DFT results

1. anion dissociation (SiCl2(OSiH3)⁻ → SiCl(OSiH3) + Cl⁻, gas phase): ωB97M-V//ωB97X-D3(BJ) (remark: not checked against measurements) ΔE of dissociation at 0 K 1.85 eV
2. interstitially H-doped (011) twin boundary in MnP-type NiSi, 3.01 solute atoms/nm²: r2SCAN + Landauer transport (remark: this method missed its lab check on pure metals' clean boundaries; may not be converged) excess specific resistance relative to the clean boundary 0.1 fΩ m², area-normalized resistance 1.93 fΩ m², ⟨R⟩, average electron reflection probability 52.1 %, Landauer conductance divided by cross-sectional area 0.2695 ×10¹⁵ S/m²
3. isolated neutral In–Tl diatomic system, pair energy minus the sum of the isolated-atom energies, lowest state found: scalar-relativistic CCSD(T) (remark: not checked against measurements; lacks spin-orbit coupling, which matters here) pair interaction energy at an interatomic distance of 1.2 Å 145.9 eV, pair interaction energy at an interatomic distance of 1.3 Å 94.66 eV, pair interaction energy at an interatomic distance of 1.4 Å 61.34 eV, pair interaction energy at an interatomic distance of 1.5 Å 39.83 eV, pair interaction energy at an interatomic distance of 1.6 Å 25.85 eV, pair interaction energy at an interatomic distance of 1.8 Å 10.65 eV
4. the gas-phase dissociative ionization e⁻ + MoCl2Br3 → MoClBr3 + Cl⁺ + 2 e⁻: r2SCAN-D4//ωB97X-D3(BJ) (remark: not checked against measurements) thermochemical onset at 0 K 15.04 eV
5. gas-phase protolysis RhCp(CO)2 + CH3OH → Rh(CH3O)(CO)2 + CpH: ωB97X-D3(BJ) ΔSr(T = 298 K, P = 1 bar) 26.1 J/(mol K), vibrational zero-point term in ΔrH -3.9 kJ mol⁻¹
6. clean (110) surface of RuAl, surface Al atom (bonded to 6 Ru and Al, and to F of the adsorbate; 0.1 Å above the adsorbate-free surface's top heavy atom) beside reacted WF6 (split into F4W (on Al and Ru) and 2 × F (on Al and Ru)), adsorption density 1.00 nm⁻²: r2SCAN ΔSCF on r2SCAN+rVV10 geometries (remark: its lab check passed, but had no case like this; other products may be lower) Al 2p3/2 CLS relative to the substrate component 0.83 eV, initial-state component of the Al 2p3/2 binding energy shift with respect to the substrate line 0.91 eV, final-state term of ΔEB(Al 2p3/2) relative to the substrate peak -0.08 eV
7. Al0.25Ga0.75N grown pseudomorphically on GaN(0001), N atom (bonded to 1 H at 1.00 Å and 3 Ga at 1.95 Å; bonded to the added H; 6.4 Å into the GaN from the interface at the N face (000-1) of GaN) at interstitial H (charge +1; 5.4 Å into the GaN from the interface at the N face (000-1) of GaN) in a stack: r2SCAN ΔSCF on HSE06 geometries (remark: atoms' shifts narrowly missed their lab check; one small model of the interface; the alloy is an ordered stand-in) N 1s XPS chemical shift relative to the average binding energy inside defect-free GaN 1.25 eV
8. clean (0001) facet of Ru, (3-aminopropyl)triethoxysilane adsorbed, surface cell area 1.01 nm², p = 10 Pa: transition-state theory on rev-vdW-DF2//r2SCAN+rVV10 (remark: this method missed its lab check on desorption; crowded by its periodic images) log10 of the equilibrium fractional coverage by the intact molecule at 250 °C, ignoring reactions 0.0
9. amorphous 2:2:1 indium-gallium-zinc oxide, O atom (bonded to 2 In, 1 Ga and 1 Zn at 1.84 to 2.35 Å), defect-free quenched configuration #4: r2SCAN with semicore states (remark: such values missed their lab check; a learned potential made the glass) ¹⁷O quadrupole coupling C_Q (eQV_zz/h) -1.46 MHz
10. gas-phase dissociative ionization e⁻ + TaCl4(StBu) → TaCl4⁺ + StBu + 2 e⁻: B2GP-PLYP-D3(BJ)//ωB97X-D3(BJ) (remark: not checked against measurements) thermochemical onset at 0 K 9.99 eV
11. amorphous HfO2 surface with an OH density of 6.7 nm⁻², reaction O-H* + Hf(MeCp)2Me(OMe) → O-Hf(MeCp)2Me* + MeOH (Hf(MeCp)2Me(OMe) = methoxo(methyl)bis(methylcyclopentadienyl)hafnium) at a full inhibitor layer of bis(dimethylamino)dimethylsilane (bound by SiMe2(NMe2)2 + H* → SiC4H12N* + C2H7N; 1.7 per nm²), slab cell with a surface area of 1.19 nm²: HSE06-D3(BJ)//r2SCAN+rVV10 (remark: not checked against measurements; a surface atom is drawn up, over an unknown barrier; from a constrained structure, not a true saddle; one patch of a glass that a learned potential made) transition-state energy relative to the separated reactants 1.09 eV, surface reaction barrier starting from the adsorbed state 1.93 eV, change in transition-state energy due to the inhibitor (inhibited − uninhibited, most favorable site on each) 1.94 eV
12. dissociative attachment process e + TiCl3 → Cl⁻ + TiCl2 in the gas phase: B2GP-PLYP-D3(BJ)//ωB97X-D3(BJ) (remark: not checked against measurements) thermochemical onset at 0 K 0.96 eV
13. amorphous In-Ga-Zn oxide (In:Ga:Zn = 2:1:3), H atom (neighbours Zn at 1.58 Å (which has 3 O), Zn at 1.86 Å (4 O); nearest O at 2.38 and 2.58 Å) at interstitial H (charge -1; as H on metal; nearest metals Zn at 1.6 Å, Zn at 1.9 Å, Zn at 2.8 Å, Zn at 3.0 Å and In at 3.1 Å): r²SCAN (remark: such values missed their lab check, which had only other elements; a learned potential made the glass; the structure isn't a minimum in HSE06; usually not the lowest form at this charge) electric quadrupole coupling constant C_Q of the ²H nucleus 0.084 MHz, EFG asymmetry parameter η 0.09
14. hydroxylated hexagonal La2O3(0001), with 10.0 OH per nm², surface O atom (bonded to H and 2 La, and to Hf of the adsorbate; level with the adsorbate-free surface's top heavy atom) beside the adsorbed product of the step O-H* + O-Hf(NMe2)3* → (O)2Hf(NMe2)2* + HNMe2 (earlier: Hf(NMe2)4 binds at O-H and loses NMe2 as HNMe2), coverage 0.83 per nm²: r2SCAN+rVV10 (remark: one of several forms of this termination; the surface is metastable, as it has a lower form; the product may have lower forms) oxygen–hydrogen bond length 0.96 angstrom, shortest O–La bond length 2.55 angstrom, longest O–La bond length 2.56 angstrom, oxygen–hafnium bond distance to the adsorbate 2.22 angstrom
15. TiN(111), with a full layer of O in the places of the next N, and H on one O in three versus methylated amorphous SiO2 (a model of SiOCH), with 2.8 Si-CH3 and 1.4 OH per nm², initial uptake of bis(ethylcyclopentadienyl)ruthenium after the inhibitor (dimethylamino)trimethylsilane (100 Pa; a layer with a one-molecule gap in each cell wherever it stays, which leaves SiOCH with none), precursor at 10 Pa: transition-state theory on rev-vdW-DF2//r2SCAN+rVV10 (no better than guessing on published processes) (remark: this method missed its lab check on sticking probabilities; first steps on ideal surfaces, not a film's selectivity; one patch of a glass that a learned potential made; the limits are for a further step that takes 1 s or no time; the slab may have a lower form; this approach missed its lab check on selectivity; uptake on SiOCH may be too high; uptake on oxidised TiN is rough) lower limit of log10 of the uptake rate on oxidized TiN over that on SiOCH at 150 °C 1.0, log10(rox-TiN/r_SiOCH) upper bound (150 °C) 4
16. InGaZnO4 (amorphous), Ga atom (bonded to 4 O; 2.69 Å from the defect) at interstitial H (charge -1; as a hydroxyl; nearest metals Zn at 2.6 Å, Ga at 2.7 Å, In at 2.7 Å, Zn at 2.8 Å and Ga at 2.8 Å): r²SCAN (remark: such values missed their lab check; a learned potential made the glass; metals trap two of the electrons, and in HSE06 such forms are almost never as stable as charge +1) C_Q(⁷¹Ga) -16.4 MHz, EFG asymmetry parameter η 0.79
17. isolated neutral C–Zn diatomic system, most stable electronic state found, plus sign indicates excess positive charge on the Zn side: scalar-relativistic r2SCAN μ at 1.5 Å separation 2.14 D, μ at 1.6 Å separation 2.24 D, μ at 1.8 Å separation 2.46 D
18. tetragonal BaTiO3 in P4mm, As on Ba's site: HSE (remark: the perfect host is probably unstable at 0 K) closest arsenic–oxygen distance, charge state +3 1.73 angstrom, off-center displacement of As (charge state +3) 1.41 angstrom, closest arsenic–oxygen distance, charge state +2 1.83 angstrom, off-center displacement of As (charge state +2) 1.17 angstrom, closest arsenic–oxygen distance, charge state +1 1.83 angstrom, off-center displacement of As (charge state +1) 0.96 angstrom
19. CHNH2 adsorbed on the Si-terminated NbSi2(10-12) surface: optB88-vdW//rev-vdW-DF2 (remark: the same calculation in rev-vdW-DF2 missed its lab check; the surface itself rearranges) formation energy relative to CH4(g), NH3(g) and H2(g) 0.76 eV
20. α-Al2O3 in R-3c, #167, arsenic interstitial defect, charge state +3: GGA-PBEsol distance between As and its 3 nearest O neighbours 1.79 angstrom, radial force constant kr between As and each of its 3 nearest O neighbours 18.6 eV/Å²
21. clean β-Mo2N(001) surface, surface Mo atom (bonded to 3 N; 0.3 Å below the surface's top heavy atom; one of 8 alike): RPBE ΔSCF on r2SCAN+rVV10 geometries (remark: its lab check passed, but had no case like this; its calibration, in a metal, may not carry over) Mo 3d5/2 core-level binding energy relative to EF (calibrated against one experimental peak) 228.18 eV
22. reaction of [Co(H2O)6]²⁺ with C2H2N3⁻ in water to give [Co(C2H2N3)(H2O)5]⁺ and H2O, ligand, in any protonation state: 1,2,3-triazole: ωB97M-V/SMD//B3LYP-D4 with 12 explicit outer waters (remark: this method missed its lab check; the method's mean absolute error on like measurements is 1.8 log units) log10 of the association constant at 25 °C 6.3, ΔG°_rxn(25 °C) -35.7 kJ mol⁻¹
23. amorphous 4:1:1 indium-gallium-zinc oxide, Ga atom (bonded to 5 O; 3.59 Å from the defect) at interstitial H (charge +1; as a hydroxyl; nearest metals In at 2.3 Å, In at 2.6 Å, Zn at 2.6 Å, In at 2.6 Å and In at 2.8 Å): LAK on r2SCAN geometries (remark: such values missed their lab check; a learned potential made the glass) C_Q(⁷¹Ga) 6.2 MHz
24. thermal ALD of Mo on Mo(110) from Mo((CH3)3CN)2(N(CH3)2)2, then O2, then CH3OH, doses: 10 Pa for 2 s then 100 Pa for 10 s then 100 Pa for 10 s, with 5 s purges: a mean-field microkinetic model on rev-vdW-DF2 (worse than guessing on published processes) (remark: this model missed its lab check; the model has no sink for the precursor's carbon, so any that stays limits growth; saturation is unsure, as dense layers rebuild the surface; no growth of Mo, with solid MoO2 favoured; that may be false, as this functional puts deposition too far uphill; not yet steady) net GPC (Mo, 300 °C) 0.00 atoms/nm²